## 4H-SiC [P63mc], C on Si's site next to Sc on Si's site
hybrid DFT (HSE06) results
spin magnetic moment in the +1 charge state: 0 Bohr magnetons
spin magnetic moment in the 0 charge state: 1 Bohr magnetons
spin magnetic moment in the -1 charge state: 0 Bohr magnetons

## m-HfO2, Mg_Hf-Nb_Hf
hybrid DFT (HSE06) results
spin magnetic moment in the -1 charge state: 0 Bohr magnetons
spin magnetic moment in the -2 charge state: 1 Bohr magnetons
spin magnetic moment in the -3 charge state: 2 Bohr magnetons